Calculated properties

We ran SevenNet-0 (machine-learned potential) on Lu3ScGa2Al2O12 (space group R3) and found that its ΔEf is -3.0 eV/atom.